formula  theory  zero-point energy change on adsorption [eV]  net Bader charge on the adsorbate [e]  work function change on adsorption (one adsorbate per 1.12 nm²) [eV]  highest harmonic wavenumber of the adsorbate [cm-1]
HCHO/Mo(110) adsorption system  rev-vdW-DF2  0.04  -0.99  -0.18  2937